Computed values

r2SCAN+rVV10 gives SrMg2Sb2 (space group P-3m1) (temperature: 300, grain: 2) a r2SCAN Boltzmann-transport lattice thermal conductivity κ_l along the best-conducting direction at 300 K of 8.26 W/m-K, an isotope-pure κ_ph at T = 300 K, averaged over directions (BTE, r2SCAN) of 8.25 W/m-K, a four-phonon scattering fraction for heat-carrying modes at 300 K from the Boltzmann transport equation with r2SCAN of 11.1 %, a Λ_50 at 300 K (phonon BTE, r2SCAN) of 45.8 nm, a r2SCAN-BTE κ_l ∥ a at 300 K of 8.26 W/m-K and a κ_lat,b (300 K, BTE, r2SCAN) of 8.26 W/m-K.

r²SCAN gives BaSn3O4 (space group P-62c) a r2SCAN Boltzmann-transport lattice thermal conductivity κ_l along the best-conducting direction at 300 K of 6.92 W/m-K.

r2SCAN+rVV10 gives zinc-blende GaSb (space group F-43m) a r2SCAN Boltzmann-transport lattice thermal conductivity κ_l along the best-conducting direction at 300 K of 37.70 W/m-K.

r²SCAN gives magnesium niobium oxide (Mg4Nb2O9) (space group #165) a r2SCAN Boltzmann-transport lattice thermal conductivity κ_l along the best-conducting direction at 300 K of 7.77 W/m-K.

r²SCAN predicts that Cd3Zr2O7 (space group Cmc21) has a r2SCAN Boltzmann-transport lattice thermal conductivity κ_l along the best-conducting direction at 300 K of 2.27 W/m-K.

r²SCAN gives Be2Si2As3P (space group #5) a r2SCAN Boltzmann-transport lattice thermal conductivity κ_l along the best-conducting direction at 300 K of 93.19 W/m-K.

r2SCAN+rVV10 predicts that cadmium zinc sulfide (Cd2ZnS3) (space group #36) (temperature: 300) has a r2SCAN Boltzmann-transport lattice thermal conductivity κ_l along the best-conducting direction at 300 K of 8.14 W/m-K, an isotope-pure κ_ph at T = 300 K, averaged over directions (BTE, r2SCAN) of 8.02 W/m-K, a four-phonon scattering fraction for heat-carrying modes at 300 K from the Boltzmann transport equation with r2SCAN of 25.2 %, a Λ_50 at 300 K (phonon BTE, r2SCAN) of 139.5 nm, a r2SCAN-BTE κ_l ∥ a at 300 K of 7.34 W/m-K and a κ_lat,b (300 K, BTE, r2SCAN) of 7.78 W/m-K.

r²SCAN predicts that the Zr-Au-In compound ZrAuIn (space group #216) has a r2SCAN Boltzmann-transport lattice thermal conductivity κ_l along the best-conducting direction at 300 K of 12.79 W/m-K.

r2SCAN+rVV10 gives magnesium telluride (MgTe) (space group #216) a r2SCAN Boltzmann-transport lattice thermal conductivity κ_l along the best-conducting direction at 300 K of 15.26 W/m-K.

r2SCAN+rVV10 predicts that strontium cadmium tin selenide (SrCdSnSe4) (space group #40) has a r2SCAN Boltzmann-transport lattice thermal conductivity κ_l along the best-conducting direction at 300 K of 1.25 W/m-K.

r²SCAN gives lanthanum indium oxide (La3InO6) (space group #36) a r2SCAN Boltzmann-transport lattice thermal conductivity κ_l along the best-conducting direction at 300 K of 3.87 W/m-K.

r²SCAN predicts that Al9Si2O16(BO3) (space group Cm) has a r2SCAN Boltzmann-transport lattice thermal conductivity κ_l along the best-conducting direction at 300 K of 15.98 W/m-K.

r²SCAN predicts that barium lutetium oxide (Ba3Lu4O9) (space group #146) has a r2SCAN Boltzmann-transport lattice thermal conductivity κ_l along the best-conducting direction at 300 K of 1.62 W/m-K.

r²SCAN gives CaMgGeO4 olivine a r2SCAN Boltzmann-transport lattice thermal conductivity κ_l along the best-conducting direction at 300 K of 7.96 W/m-K.

r²SCAN predicts that GdInO3 (space group Pnma) (temperature: 300) (remark: without scattering by spins) has a r2SCAN Boltzmann-transport lattice thermal conductivity κ_l along the best-conducting direction at 300 K of 1.89 W/m-K, an isotope-pure κ_ph at T = 300 K, averaged over directions (BTE, r2SCAN) of 1.76 W/m-K, a r2SCAN-BTE κ_l ∥ a at 300 K of 1.89 W/m-K, a κ_lat,b (300 K, BTE, r2SCAN) of 1.74 W/m-K and a r2SCAN BTE lattice thermal conductivity along c at 300 K of 1.62 W/m-K.

r²SCAN predicts that barium strontium oxide (BaSrO2) (space group #166) has a r2SCAN Boltzmann-transport lattice thermal conductivity κ_l along the best-conducting direction at 300 K of 3.96 W/m-K.

r²SCAN gives SrPbTeO6 (space group #149) (temperature: 300) a r2SCAN Boltzmann-transport lattice thermal conductivity κ_l along the best-conducting direction at 300 K of 6.11 W/m-K, an isotope-pure κ_ph at T = 300 K, averaged over directions (BTE, r2SCAN) of 5.25 W/m-K, a four-phonon scattering fraction for heat-carrying modes at 300 K from the Boltzmann transport equation with r2SCAN of 5.0 %, a Λ_50 at 300 K (phonon BTE, r2SCAN) of 41.9 nm, a r2SCAN-BTE κ_l ∥ a at 300 K of 6.11 W/m-K and a κ_lat,b (300 K, BTE, r2SCAN) of 6.11 W/m-K.

r²SCAN gives indium aluminum oxide (InAlO3) (space group #194) a r2SCAN Boltzmann-transport lattice thermal conductivity κ_l along the best-conducting direction at 300 K of 30.14 W/m-K.

r²SCAN gives Ag2Ga2SeS3 (space group #5) a r2SCAN Boltzmann-transport lattice thermal conductivity κ_l along the best-conducting direction at 300 K of 0.87 W/m-K.

r²SCAN predicts that Cs3Cu3P2 (space group R-3m) has a r2SCAN Boltzmann-transport lattice thermal conductivity κ_l along the best-conducting direction at 300 K of 0.69 W/m-K.

r²SCAN predicts that Cu2CdGeSeS3 (space group #8) has a r2SCAN Boltzmann-transport lattice thermal conductivity κ_l along the best-conducting direction at 300 K of 4.75 W/m-K.

r²SCAN gives CuAu-ordered CuInS2 (temperature: 300) a r2SCAN Boltzmann-transport lattice thermal conductivity κ_l along the best-conducting direction at 300 K of 10.06 W/m-K, an isotope-pure κ_ph at T = 300 K, averaged over directions (BTE, r2SCAN) of 9.63 W/m-K, a four-phonon scattering fraction for heat-carrying modes at 300 K from the Boltzmann transport equation with r2SCAN of 22.5 %, a Λ_50 at 300 K (phonon BTE, r2SCAN) of 179.4 nm, a r2SCAN-BTE κ_l ∥ a at 300 K of 10.06 W/m-K and a κ_lat,b (300 K, BTE, r2SCAN) of 10.06 W/m-K. In experiments on CuInS2 (chalcopyrite, I-42d), the thermal conductivity is 0.037 W/(cm K).

r²SCAN gives Mg3SiO5 (space group #186) a r2SCAN Boltzmann-transport lattice thermal conductivity κ_l along the best-conducting direction at 300 K of 2.18 W/m-K.

r²SCAN gives barium yttrium sulfide (BaY2S4) (space group #62) a r2SCAN Boltzmann-transport lattice thermal conductivity κ_l along the best-conducting direction at 300 K of 4.77 W/m-K.

r2SCAN+rVV10 predicts that ZnAlSbTe (space group #31) (temperature: 300) has a r2SCAN Boltzmann-transport lattice thermal conductivity κ_l along the best-conducting direction at 300 K of 16.32 W/m-K, an isotope-pure κ_ph at T = 300 K, averaged over directions (BTE, r2SCAN) of 15.89 W/m-K, a four-phonon scattering fraction for heat-carrying modes at 300 K from the Boltzmann transport equation with r2SCAN of 14.3 %, a Λ_50 at 300 K (phonon BTE, r2SCAN) of 263.5 nm, a r2SCAN-BTE κ_l ∥ a at 300 K of 16.32 W/m-K and a κ_lat,b (300 K, BTE, r2SCAN) of 15.10 W/m-K.

r²SCAN gives In2GeTe (space group #122) a r2SCAN Boltzmann-transport lattice thermal conductivity κ_l along the best-conducting direction at 300 K of 5.72 W/m-K and a lattice thermal conductivity enhancement on isotopic purification at 300 K (r2SCAN) of 1.18 %.

r²SCAN gives yttrium aluminum nitride (YAl3N4) (space group #8) a r2SCAN Boltzmann-transport lattice thermal conductivity κ_l along the best-conducting direction at 300 K of 43.18 W/m-K.

r²SCAN gives magnesium cadmium sulfide (Mg4CdS5) (space group #119) a r2SCAN Boltzmann-transport lattice thermal conductivity κ_l along the best-conducting direction at 300 K of 15.07 W/m-K and a lattice thermal conductivity enhancement on isotopic purification at 300 K (r2SCAN) of 4.0 %.

r²SCAN predicts that CuZn3GaS5 (space group P1) has a r2SCAN Boltzmann-transport lattice thermal conductivity κ_l along the best-conducting direction at 300 K of 16.74 W/m-K.

r²SCAN predicts that zinc hafnium oxide (Zn2HfO4) (space group #91) (temperature: 300) has a r2SCAN Boltzmann-transport lattice thermal conductivity κ_l along the best-conducting direction at 300 K of 4.34 W/m-K, an isotope-pure κ_ph at T = 300 K, averaged over directions (BTE, r2SCAN) of 4.09 W/m-K, a four-phonon scattering fraction for heat-carrying modes at 300 K from the Boltzmann transport equation with r2SCAN of 15.2 %, a Λ_50 at 300 K (phonon BTE, r2SCAN) of 82.4 nm, a r2SCAN-BTE κ_l ∥ a at 300 K of 3.93 W/m-K and a κ_lat,b (300 K, BTE, r2SCAN) of 3.93 W/m-K.

r²SCAN predicts that Ag2CdSiSe2S2 (space group #5) has a r2SCAN Boltzmann-transport lattice thermal conductivity κ_l along the best-conducting direction at 300 K of 0.51 W/m-K.

r²SCAN predicts that Cd2P2O7 (space group #2) has a r2SCAN Boltzmann-transport lattice thermal conductivity κ_l along the best-conducting direction at 300 K of 2.22 W/m-K.